First-principles data

With r²SCAN+rVV10, we obtain for TlZnInCl₆ (P312) an EFG V_zz (In) of 0.63 ×10²¹ V/m², an EFG asymmetry parameter η at the In site of 0.00, an absolute value of the nuclear quadrupole coupling constant of indium of 11.8 MHz, a highest nuclear quadrupole resonance frequency of indium of 1.96 MHz, an EFG V_zz (Cl) of -10.5 ×10²¹ V/m² and an EFG asymmetry parameter η at the Cl site of 0.63.